Calculated properties

Compound; Case; Functional; Remark; Transition level above valence band of Si (0/-2) [eV]; Transition level above valence band of Si (-1/-2) [eV]
interstitial O near the interface of HfSiO4 on Si(001); 0.8 Å into the Si from interface 2, the lower (001) face of Si against HfSiO4, bonded to 2 Si at charge 0, bonded to 1 Hf + 1 Si at charge -2; DFT (r2SCAN); "one site in one model; one charge is only metastable; includes a wider rearrangement of the stack; the defect moves or rebonds away from this site; its depth differs with its charge; the same calculation in HSE06 missed its lab check"; 0.90; -0.25